First-principles data

AgTaSeS2 in No. 63 | DFT (LDA) (remark: doubtful: it includes the strain energy of another functional's geometry) | ΔE_mix vs. Cmcm AgTaS3 and Cmcm AgTaSe3 32.93 meV/atom